Simulation summary

Within DFT (PBEsol), Bi2AlFeO6 (No. 146) (-1.5% uniaxial strain along [0001]) (remark: not the ground state) is found to have a net magnetization of 0.5 μB/atom.
Within DFT (r2SCAN), Hf2NbTi3C6 (C2/m) (-3.6% biaxial strain in the (001) plane) is found to have a density of electronic states g(E) within roughly 0.4 eV on either side of the Fermi level of 0.183 states/eV per atom, an E_strained − E_unstrained of 61.03 meV/atom and an average in-plane stress (tensile positive) of -26.18 GPa.
orthorhombic CrB (+1.6% biaxial strain in the (001) plane) was studied in DFT (PBEsol), where its maximum first-shell Cr–neighbour separation r_max equals 2.288 angstrom and its out-of-plane strain normal to (001) equals -0.884 %.
Cu2InGaO4 (No. 10) was studied in DFT (LDA), where its Hill-averaged shear modulus G_H equals 50.33 GPa, its E_Hill equals 136.9 GPa, its VRH Poisson's ratio equals 0.360, its speed of sound (longitudinal, polycrystalline) equals 5.924 km/s and its aggregate shear-wave velocity V_S equals 2.772 km/s.
ScVNi2 (No. 123) was studied in DFT (PBEsol), where its atomic volume equals 14 Å^3/atom.
Y10Ge3Si3 (No. 189) was studied in DFT (r2SCAN) (remark: doubtful: the average over energy may be far from the value at the Fermi level itself, and can even change the other way), where its density of electronic states g(E) within roughly 0.4 eV on either side of the Fermi level equals 0.528 states/eV per atom.
GeSiCSn (No. 156) (-2.4% uniaxial strain along [11-20], other dimensions held) was studied in PET-OMat-S (machine-learned potential), where its E_strained − E_unstrained equals 5.748 meV/atom and its uniaxial stress (+ tensile, − compressive) equals -4.111 GPa.
Within LAK, SnGeSi6O16 (No. 5) (-1% biaxial strain in the (010) plane) is found to have a calculated minimum vertical band gap of 4.662 eV.
TiSiO4 (I41md) (-1.5% biaxial strain in the (100) plane) was studied in DFT (PBE), where its harmonic average of the effective mass of holes over crystal directions equals 1.671 m_e, its E_strained − E_unstrained equals 8.453 meV/atom and its average in-plane stress (tensile positive) equals -9.787 GPa.
2H-AuAlO2 (No. 194) was studied in hybrid DFT (HSE06), where its calculated minimum vertical band gap equals 2.751 eV.
Within GFN1-xTB (tight binding), Ge3Si (No. 156) (-1% uniaxial strain along [0001]) is found to have an atomic volume of 24 Å^3/atom.
ScInN2 (No. 123) (-1.5% uniaxial strain along [001]) was studied in optB88-vdW, where its E_strained − E_unstrained equals 1.962 meV/atom and its uniaxial stress (+ tensile, − compressive) equals -3.480 GPa.